Computed values

PBEsol run on Pt₂Co₄Pd [R3m, rhombohedral] finished: density = 13.72 g/cm³, mean distance to the nearest neighbour = 2.524 Å, lattice constant a = 2.640 Å, lattice constant c = 44.06 Å, mean distance from the Pt site to its 12 nearest neighbours = 2.691 Å
PBEsol run on SrSc₂InGe [I4mm, tetragonal] finished: density of states within about 0.2 eV of the Fermi level = 1.116 states/eV per atom
BLYP run on Mn₃Co₄Ga [P4/mmm, tetragonal] finished: density of states within about 0.2 eV of the Fermi level = 0.692 states/eV per atom, spin polarisation near the Fermi level = 85.75 %, largest spin moment on one atom = 2.786 μB
PBEsol run on MnCo₂Ni₉ [I4/mmm, tetragonal], I4/mmm-ordered, unlike-pair fraction 56% finished: theoretical band gap = 0.00 eV
HSE06 run on Cr₂Cu₅Ni [I4/mmm, tetragonal], keeping the Cr₂Co₅Ni lattice finished: theoretical band gap = 0.00 eV
LDA run on PuPt₂ [Fd-3m, cubic] (remark: without LO-TO splitting) finished: highest zone-center phonon = 244 cm-1
PBEsol run on Pu₂InSi [P4/mmm, tetragonal] (remark: not the ground state) finished: density of states within about 0.4 eV of the Fermi level = 2.300 states/eV per atom, elastic constant C11 = 105.9 GPa, elastic constant C12 = 32.74 GPa, elastic constant C13 = 67.84 GPa, elastic constant C33 = 131.8 GPa, elastic constant C44 = 71.96 GPa
rMGGAC run on Ru₃PtPdNi₇ [Pmmm, orthorhombic] finished: theoretical band gap = 0.00 eV
HSE06 run on Mg₂NiAl [P6₃/mmc, hexagonal], +0.75% axial strain in the [1-100] direction finished: density of states within about 0.2 eV of the Fermi level = 0.262 states/eV per atom, energy relative to the unstrained cell = 0.136 meV/atom, uniaxial stress, positive in tension = 0.613 GPa
LDA (VWN) run on Mg2GdPd [I4/mmm] finished: density of states within about 0.4 eV of the Fermi level = 1.089 states/eV per atom, largest spin moment on one atom = 7.076 μB
PBEsol run on Rb₂KCu₃As₂ [R-3m, rhombohedral] finished: static dielectric constant = 13.4
r2SCAN run on V2Cr3Fe [R-3m] finished: formation energy = 0.26 eV/atom
mTASK run on Na2TlNbO4 [I-42m] finished: theoretical smallest direct gap = 5.684 eV
r2SCAN run on CsPdO6Br [P312], +1.5% biaxial strain in the (11-20) plane finished: energy relative to the unstrained cell = 1.940 meV/atom, mean in-plane stress, positive in tension = 1.480 GPa
PBEsol run on Cd2PbSe2Te [P3m1] (remark: doubtful) finished: mean electronic relative permittivity = 8.929, long-wavelength refractive index (mean over directions) = 2.988
MS0 run on VTiMoS₆ [P3m1, trigonal] finished: spin polarisation near the Fermi level = 4.87 %, largest spin moment on one atom = 1.045 μB